Computed values

compound; space group; system; expt.; functional; remark; result
AgGaOS; P2_1/c; (001) slab, 5.8 Å thick layer; -; HSE; -; calculated energy gap 3.1 eV
MgPd3P; P21/m; (010) surface, 7.8 Å film; -; r2SCAN+rVV10; -; surface formation energy 1.3 J m⁻²
ScAgSe2; P-3m1; (10-10) slab, 10.0 Å thick layer; -; DFT-LDA; doubtful: it includes the strain energy of another functional's geometry; surface formation energy 0.7 J m⁻²
Mg5RhCu4; P4/mmm; neutral Cu vacancy defect (14-fold site), supercell size: 40 atoms; -; GGA-PBEsol; -; density of states within about 0.4 eV of the Fermi energy 0.328 states/eV per atom
La2PtAs2; P6_3/mmc; (10-10) slab, 7.5 Å thick layer; -; GGA-PBEsol; -; work function φ 3.1 eV
Sc2Pt3CuSi4; P-4m2; neutral Sc-on-Pt antisite (5-fold site), 40-atom cell, from the pure elements; -; r²SCAN; -; defect formation enthalpy ΔHf 3.3 eV
Pd5Au7; C2/m; (100) slab, 19.3 Å thick layer; -; r²SCAN; -; "mean NN distance 2.807 Å; separation of the film's two opposite outermost atomic planes 17.80 Å; minimum nearest-neighbour distance 2.764 Å"
CsIF; I4/mmm; (110) slab, 6.2 Å thick layer; -; HSE; -; IP 5.9 eV
pyrochlore Lu2Ti2O7; -; -; -; HSE; -; "lowest photon energy hν with α ≥ 10 μm⁻¹ 4.619 eV; power reflection coefficient at 589 nm 14.91 %; n at 589 nm 2.258; optical extinction coefficient at a wavelength of 589 nm 0.000; n at 193 nm 1.848; optical extinction coefficient at a wavelength of 193 nm 0.845"
2H-SnS2; -; Pt-on-Sn substitution, site fraction 1/9; -; rVV10; -; substitution energy E_sub -0.2 eV
MnRuNiAl; F-43m; Fe-on-Ru substitution, site fraction 1/8; -; r²SCAN; -; substitution energy E_sub 0.9 eV
CoAg2Al2; R3m; -; -; GGA-PBEsol; -; lowest ω_opt(Γ) (< 0 if imaginary) 51.86 1/cm
CsScGeBr6; P312; -; -; SG4; doubtful; hole conductivity effective mass (directional harmonic mean) 6.042 mₑ
LaScP; I4/mmm; (100) slab, 8.3 Å thick layer; -; HSE; -; density of states within about 0.2 eV of the Fermi energy 0.824 states/eV per atom
In2Si2O7; C2/m; Nb substituting for In, 1 in 6; -; HSE; -; "calculated largest eigenvalue gap in the neighborhood of the Fermi level 3.707 eV; calculated occupied-unoccupied gap 0.808 eV; total spin magnetic moment of the cell 2 Bohr magnetons; largest local spin magnetic moment μ_spin 1.507 Bohr magnetons"
rhombohedral Bi2Te3; R-3m; Mn-on-Bi substitution, site fraction 1/14; -; N12; -; "total spin magnetic moment of the cell 4 Bohr magnetons; largest local spin magnetic moment μ_spin 3.741 Bohr magnetons"
RbH2SeI; Pmma; -; -; rev-vdW-DF2; -; formation energy from the elements -0.7 eV/atom
PbSe2; I4/mcm; (100) slab, 9.6 Å thick layer; -; GGA-PBEsol; doubtful; work function φ 4.7 eV
SrGe2I6; C2/m; -; -; HSE12; -; calculated minimum vertical band gap 3.316 eV
Cd4Hg2S3Se3; Pmm2; Au-on-Cd substitution (site 4 of 4), site fraction 1/8; -; r²SCAN; -; "cell length a 4.255 Å; cell parameter along the b axis 4.271 Å; doped-site bond distance d_avg, averaged over the 4 nearest neighbours 2.479 Å; per-atom volume change ΔV/V0 -1.149 %"
SiO2; Ibam; -; SiO2 (amorphous, fused silica): band gap = 9.0 eV (298 K); BEEF-vdW; -; "calculated largest eigenvalue gap in the neighborhood of the Fermi level 5.832 eV; calculated occupied-unoccupied gap 5.832 eV"
Pt5Al; P-62m; (10-10) surface, 4.1 Å film; -; r²SCAN; -; "mean NN distance 2.579 Å; separation of the film's two opposite outermost atomic planes 2.651 Å; minimum nearest-neighbour distance 2.561 Å"
Ta2Si; I4/mcm; Au-on-Si substitution, site fraction 1/8; -; DFT-LDA; -; density of states within about 0.4 eV of the Fermi energy 0.610 states/eV per atom
ZrV7C4S4; Cmc2_1; two solute atoms far from each other; -; GGA-PBEsol; -; "density of states within about 0.4 eV of the Fermi energy 0.658 states/eV per atom; pair association energy (negative favors association) -0.029 eV"
PbSnSTe; P1; I substituting for Te (next to 2 Pb and 4 Sn), 1 in 8; -; HSE; doubtful: the cells may differ in a second way, such as a distortion that only some of them made, so their differences needn't come from the stated change; substitution energy E_sub 0.5 eV
WPd3Cu2; P4/mmm; vanadium-on-W substitution, site fraction 1/4; -; PET-OMat-S (machine-learned potential); -; substitution energy E_sub -0.5 eV
Cu2ZnGeTe4; I-42m; Cr-on-Zn substitution, site fraction 1/4; -; vdW-DF2; doubtful: the moment doesn't fit the electron count, so bands are partly filled on this k-mesh; "total spin magnetic moment of the cell 3.793 Bohr magnetons; largest local spin magnetic moment μ_spin 3.468 Bohr magnetons"
CdMg2HgS3Se; Amm2; -; -; optB88-vdW; doubtful: it includes the strain energy of another functional's geometry; ΔH_mix relative to CdHg3S3Se (Amm2) and CdMg3S3Se (Amm2) 2.679 meV/atom
CuAg3Al4O8; R-3m; -; -; r2SCAN+D4; -; formation energy from the elements -2.2 eV/atom
Al4SeS3Cl4; P3m1; -; -; rev-vdW-DF2; -; electron band mass 0.34 mₑ
HfGeO4; P4/nbm; neutral Ge vacancy, 48-atom cell; -; HSE; -; "calculated largest eigenvalue gap in the neighborhood of the Fermi level 3.297 eV; calculated occupied-unoccupied gap 0.294 eV; total spin magnetic moment of the cell 4 Bohr magnetons; largest local spin magnetic moment μ_spin 0.875 Bohr magnetons"
W5AlN6; P3m1; -; -; r²SCAN; -; density of states within about 0.4 eV of the Fermi energy 0.536 states/eV per atom